At the DD-RSH-CAM level, Ag on Sb's site in orthorhombic Sb2Se3 (space group Pnma) (on the 4c site with 6 Se neighbours at a mean 2.95 Å) (remark: this charge state isn't settled) shows a closest silver–selenium distance, charge state -2 of 2.71 Å, an Ag off-site displacement, q = -2 of 0.63 Å, a closest silver–selenium distance, charge state -4 of 2.75 Å and an Ag off-site displacement, q = -4 of 0.44 Å.